DFT results

Task: estimate the DFT (LDA) result for a neutral nickel monovacancy (V(Ni)) (site 2 of 2) in NiCoSi4 [Imma] (supercell of 24 atoms).
Answer: DOS near E_F (about ±0.4 eV) 0.263 states/eV per atom

Task: estimate the LAK result for a phosphorus-on-carbon substitution (P(C)) (next to 4 Si) in ordered Ge0.5SiSn0.5C [P3m1] (1 out of 8).
Answer: DOS near E_F (about ±0.4 eV) 0.091 states/eV per atom